Calculated properties

amorphous In-Zn-O with In:Zn = 1:3, O atom (bonded to 1 In and 3 Zn; 2.84 Å from the defect) at an O vacancy holding one H (charge +1; as H on metal; the missing O was bonded to 1 In and 3 Zn; nearest metals Zn at 1.7 Å, In at 2.1 Å, Zn at 2.2 Å, Zn at 2.5 Å and Zn at 3.1 Å) | HSE06 on r2SCAN geometries (remark: such values missed their lab check; a learned potential made the glass) | quadrupole coupling C_Q of ¹⁷O 3.02 MHz
amorphous InGaZnO$_4$ quenched at 270 K/ps, O atom (bonded to 1 In and 3 Zn; 3.48 Å from the defect) at an O vacancy (charge 0; the missing O was bonded to 1 In and 2 Zn; nearest metals Zn at 1.4 Å, In at 1.7 Å, Zn at 1.8 Å, In at 3.2 Å and Zn at 3.5 Å) | r²SCAN (remark: such values missed their lab check; a learned potential made the glass; the structure isn't a minimum in HSE06) | quadrupole coupling C_Q of ¹⁷O 3.27 MHz | field-gradient asymmetry η 0.71
amorphous In-Ga-Zn oxide (In:Ga:Zn = 1:3:6), O atom (bonded to 1 Ga and 3 Zn; 3.85 Å from the defect) at interstitial H (charge -1; as H on metal; nearest metals Zn at 1.6 Å, Zn at 1.7 Å, Ga at 2.3 Å, Zn at 2.8 Å and In at 3.1 Å) | HSE06 on r2SCAN geometries (remark: such values missed their lab check; a learned potential made the glass; usually not the lowest form at this charge) | quadrupole coupling C_Q of ¹⁷O 2.81 MHz
amorphous indium gallium zinc oxide with an atomic ratio of In:Ga:Zn = 10:1:1, O atom (bonded to 3 In; 3.98 Å from the defect) at an O vacancy (charge +2; the missing O was bonded to 4 In; nearest metals In at 2.1 Å, In at 2.3 Å, In at 2.7 Å, In at 2.9 Å and In at 3.2 Å) | r²SCAN (remark: such values missed their lab check; a learned potential made the glass) | quadrupole coupling C_Q of ¹⁷O 3.66 MHz | field-gradient asymmetry η 0.65
amorphous In-Ga-Zn oxide (In:Ga:Zn = 5:1:3), O atom (bonded to 2 In and 2 Zn; 3.08 Å from the defect) at an O vacancy holding one H (charge +1; as H on metal; the missing O was bonded to 2 In, 1 Ga and 1 Zn; nearest metals Ga at 2.0 Å, In at 2.3 Å, In at 2.5 Å, Zn at 2.5 Å and In at 3.4 Å) | HSE06 on r2SCAN geometries (remark: such values missed their lab check; a learned potential made the glass) | quadrupole coupling C_Q of ¹⁷O 2.50 MHz
amorphous indium gallium zinc oxide with an atomic ratio of In:Ga:Zn = 1:2:1, O atom (bonded to 2 Ga and 1 Zn; 3.02 Å from the defect) at an O vacancy (charge +2; the missing O was bonded to 3 Ga; nearest metals Ga at 2.5 Å, Ga at 2.7 Å, Ga at 3.3 Å, Zn at 3.3 Å and Zn at 3.4 Å) | r²SCAN (remark: such values missed their lab check; a learned potential made the glass; includes a lasting rearrangement of the glass) | quadrupole coupling C_Q of ¹⁷O -6.11 MHz | field-gradient asymmetry η 0.57
amorphous Ga2O3, O atom (bonded to 3 Ga; 2.90 Å from the defect) at an O vacancy (charge 0; the missing O was bonded to 3 Ga; nearest metals Ga at 1.6 Å, Ga at 1.6 Å, Ga at 1.9 Å, Ga at 3.4 Å and Ga at 3.5 Å) | HSE06 on r2SCAN geometries (remark: such values missed their lab check; a learned potential made the glass) | quadrupole coupling C_Q of ¹⁷O 6.37 MHz
amorphous Ga-Zn-O with Ga:Zn = 1:5, O atom (bonded to 1 Ga and 3 Zn at 1.83 to 2.18 Å), defect-free, quenched sample 1 | r2SCAN with semicore states (remark: such values missed their lab check; a learned potential made the glass) | quadrupole coupling C_Q of ¹⁷O -2.97 MHz
amorphous In-Ga-O with In:Ga = 1:1, O atom (bonded to 1 In and 2 Ga; 3.58 Å from the defect) at interstitial H (charge -1; as H on metal; nearest metals Ga at 1.7 Å, In at 2.0 Å, Ga at 2.7 Å, In at 3.3 Å and In at 3.3 Å) | r²SCAN (remark: such values missed their lab check; a learned potential made the glass; usually not the lowest form at this charge) | quadrupole coupling C_Q of ¹⁷O 4.50 MHz | field-gradient asymmetry η 0.48
amorphous indium gallium zinc oxide with an atomic ratio of In:Ga:Zn = 1:1:2, O atom (bonded to 1 In and 2 Zn at 1.94 to 2.17 Å), defect-free, quenched sample 1 | HSE06 on r2SCAN geometries (remark: such values missed their lab check; a learned potential made the glass) | quadrupole coupling C_Q of ¹⁷O 4.56 MHz
amorphous In-Ga-Zn oxide (In:Ga:Zn = 3:1:2), O atom (bonded to 2 In and 1 Ga at 1.84 to 2.14 Å), defect-free, quenched sample 2 | r²SCAN (remark: such values missed their lab check; a learned potential made the glass) | quadrupole coupling C_Q of ¹⁷O 5.08 MHz | field-gradient asymmetry η 0.30
amorphous In-Ga-Zn oxide (In:Ga:Zn = 2:1:1), O atom (bonded to 2 In and 1 Ga at 1.89 to 2.19 Å), defect-free, quenched sample 4 | HSE06 on r2SCAN geometries (remark: such values missed their lab check; a learned potential made the glass; the sign means little, as η is near 1) | quadrupole coupling C_Q of ¹⁷O 5.16 MHz